First-principles data

Compound & Symmetry & Case & measured & Method & Calculated minimum direct energy gap [eV] \\
\hline
LiSbO3 & R-3c & - & - & r2SCAN+SOC & 2.896 \\
Cu6NbVTe8 & P-4m2 & - & - & HSE06 hybrid DFT & 1.474 \\
BaPbHf2O6 & Pmm2 & - & - & vdW-DF-cx & 3.676 \\
C22I14 & C2/m & - & - & DFT-LDA & 0.799 \\
CaAgTeF & P4/nmm & -1% uniaxial strain along [001] & - & DD-r2SCANH & 2.587 \\
Cu2ZnIn2Se5 & Cm & - & - & r2SCAN0 & 1.587 \\
C10H15N3O8 & P1 & at 2 GPa & - & HSE06+D3 & 5.734 \\
rock-salt BaS & - & +2.4% biaxial strain in the (111) plane, other dimensions held & unstrained BaS (NaCl structure, Fm-3m): smallest direct gap 3.94 eV (2 K, at X) & HSE06 hybrid DFT & 3.365 \\
Li6PO5I & F-43m & - & - & DD-PBE0 & 8.310 \\
ordered Si0.75Ge0.25O2 & I-42m & - & - & TASK & 6.158 \\
Ga2Al4P5As & P3m1 & - & - & B1WC & 2.547 \\
CsSnPBr6 & P312 & - & - & r2SCAN meta-GGA & 2.480 \\